Calculated properties

| formula | symmetry | measured | method | result |
|---|---|---|---|---|
| calcium ruthenium trioxide | R-3, rhombohedral | - | r2SCAN shifted to the HSE06 gap | refractive index perpendicular to the c axis at 589 nm 2.79; refractive index along the c axis at 589 nm 2.51 |
| LaPd2H3 | Cc | - | r2SCAN shifted to the HSE06 gap | refractive index at 589 nm in a direction 5° from the a axis 3.00; n_b(589 nm) 3.08; 589 nm index of refraction with vibration direction nearly normal to (001) 4.83 |
| Rb2SOF4 | Cmcm, orthorhombic | - | r2SCAN shifted to the HSE06 gap | refractive index along the a axis at 589 nm 1.63; n_b(589 nm) 1.51; refractive index along the c axis at 589 nm 1.62 |
| C3H4CuN3S | P2_1/c, monoclinic | - | r2SCAN+rVV10 shifted to the HSE06 gap | refractive index at 589 nm in a direction 45° from the a axis 1.90; n_b(589 nm) 2.08; n at 589 nm along the indicatrix axis 21° from the crystallographic c axis 2.15 |
| lammerite (copper(II) arsenate) | - | refractive index = 1.9 (lammerite, at 589 nm) | r2SCAN shifted to the HSE06 gap | n at 589 nm along the indicatrix axis 43° from the crystallographic c axis 1.88; n_b(589 nm) 2.08; refractive index at 589 nm in a direction 23° from the a axis 2.08 |
| rubidium thallium calcium bromide RbTlCaBr4 | I4mm, tetragonal | - | r2SCAN shifted to the HSE06 gap + SOC | refractive index perpendicular to the c axis at 589 nm 1.83; refractive index along the c axis at 589 nm 1.89 |
| RaCoP2O7 | P-1, triclinic | - | r2SCAN+U shifted to the HSE06 gap | refractive index at 589 nm in a direction 13° from the b axis 1.68; n at 589 nm along the indicatrix axis 22° from the crystallographic c axis 1.69; refractive index at 589 nm in a direction 29° from the a axis 1.71 |
| TlBrF | Pm | - | r2SCAN+rVV10 shifted to the HSE06 gap | refractive index (589 nm, nearly ⊥ bc plane) 2.11; n_b(589 nm) 2.18; n at 589 nm along the indicatrix axis 3° from the crystallographic c axis 2.29 |
| CdZn2F6 | C2/m | - | r2SCAN shifted to the HSE06 gap | refractive index at 589 nm in a direction 18° from the a axis 1.50; n at 589 nm along the indicatrix axis 47° from the crystallographic c axis 1.50; n_b(589 nm) 1.51 |
| C8H21NO4S | P-1, triclinic | - | r2SCAN+rVV10 shifted to the HSE06 gap | n at 589 nm along the indicatrix axis 40° from the crystallographic c axis 1.56; refractive index at 589 nm in a direction 27° from the b axis 1.56; refractive index at 589 nm in a direction 49° from the a axis 1.57 |
| cattiite (Mg3(PO4)2·22H2O) | - | - | r2SCAN+rVV10 shifted to the HSE06 gap | refractive index at 589 nm in a direction 25° from the b axis 1.47; refractive index at 589 nm in a direction 29° from the a axis 1.48; n at 589 nm along the indicatrix axis 44° from the crystallographic c axis 1.48 |
| lithium actinium tantalum sulfide LiAc2TaS6 | R-3, rhombohedral | - | r2SCAN shifted to the HSE06 gap | refractive index perpendicular to the c axis at 589 nm 3.45; refractive index along the c axis at 589 nm 3.99 |
| Na2CaOsO6 | P21/c | - | r2SCAN shifted to the HSE06 gap | refractive index at 589 nm normal to the bc plane 2.78; n_b(589 nm) 2.85; refractive index along the c axis at 589 nm 2.88 |
| AuC3NH5Cl | P2_1/m, monoclinic | - | r2SCAN+rVV10 shifted to the HSE06 gap | refractive index at 589 nm in a direction 33° from the a axis 1.73; n_b(589 nm) 1.81; n at 589 nm along the indicatrix axis 27° from the crystallographic c axis 2.13 |
| CsNa2BS3 | Pmmn | - | r2SCAN+rVV10 shifted to the HSE06 gap | refractive index along the a axis at 589 nm 2.03; n_b(589 nm) 1.83; refractive index along the c axis at 589 nm 2.05 |
| Tb2CBrCl | P3m1, trigonal | - | r2SCAN+rVV10 shifted to the HSE06 gap | refractive index perpendicular to the c axis at 589 nm 2.33; refractive index along the c axis at 589 nm 2.60 |